DFT results

We ran DFT (r2SCAN) on hexagonal HfNiC (P$\bar{6}$2m, #189) and found that its average interband ε₂ between 800 and 2500 nm is 28.

We ran DFT (r2SCAN) on trigonal Ti$_{3}$TaSn$_{2}$C$_{2}$ (P3m1, #156) and found that its average interband ε₂ between 800 and 2500 nm is 31.

We ran DFT (r2SCAN) on orthorhombic Sc$_{2}$MgRh$_{2}$ (Immm, #71) and found that its average interband ε₂ between 800 and 2500 nm is 29.

We ran DFT (r2SCAN) on tetragonal FePdAu$_{2}$ (P4/mmm, #123) and found that its average interband ε₂ between 800 and 2500 nm is 39.

When Pd3Ag2Al (Cmmm) is calculated with DFT (r2SCAN), the average interband ε₂ between 800 and 2500 nm is 27.

When AgAu3Zn5 (P63/mcm) is calculated with DFT (r2SCAN), the average interband ε₂ between 800 and 2500 nm is 73.

When monoclinic Ho$_{2}$RhGe$_{2}$ (C2/m, #12) is calculated with DFT (r2SCAN), the average interband ε₂ between 800 and 2500 nm is 27.

When tetragonal MgFeRh$_{4}$Al$_{2}$ (P4/mmm, #123) is calculated with DFT (r2SCAN), the average interband ε₂ between 800 and 2500 nm is 25.